Simulation summary

H/Si(001)-(2×1) with one Ge atom at the nearest like surface site not directly bonded to the active site, reaction H* + H* → H2(g) (recombinative desorption) at neighbouring atoms of two dimers in one row (Si-H and Si-H), lateral cell area of 2.36 nm² | transition-state theory on rev-vdW-DF2//r2SCAN+rVV10 (remark: r2SCAN+rVV10 missed its lab check on barriers) | base-10 logarithm of the barrier-crossing rate constant in s⁻¹ at 400 °C: -1.2 | base-10 logarithm of the barrier-crossing rate constant in s⁻¹ at 600 °C: 2.3 | base-10 logarithm of the barrier-crossing rate constant in s⁻¹ at 800 °C: 4.5 | base-10 logarithm of the barrier-crossing rate constant in s⁻¹ at 1000 °C: 6.1
Cl-terminated Si(100)-(2×1), one Cl per dimer atom, etch step (*Si)SiCl3 → *SiCl + SiCl2(g) (SiCl2 leaving; once the site has reacted with 2 Cl2), A = 1.18 nm² per surface cell | transition-state theory on RPBE//r2SCAN+rVV10 (remark: r2SCAN+rVV10 missed its lab check on barriers; includes the strain of a crowded layer) | log10 of the first-order rate constant k (s⁻¹) for crossing the barrier at 25 °C: 1.8 | log10 of the first-order rate constant k (s⁻¹) for crossing the barrier at 250 °C: 6.6 | log10 of the first-order rate constant k (s⁻¹) for crossing the barrier at 600 °C: 9.2
α-cristobalite SiO2(101) with 4.9 single silanols per nm², reaction O-H* + SiH2(NHtBu)2 → O-SiH2(NHtBu)* + tBuNH2 (first ligand exchange), 1.63 nm² cell | transition-state theory on ωB97M-V//r2SCAN+rVV10 (remark: r2SCAN+rVV10 missed its lab check on barriers) | log10[k(100 °C)/s⁻¹], starting from the adsorbed state: 6.9 | log10[k(200 °C)/s⁻¹], starting from the adsorbed state: 8.0 | log10[k(300 °C)/s⁻¹], starting from the adsorbed state: 8.8 | log10[k(400 °C)/s⁻¹], starting from the adsorbed state: 9.3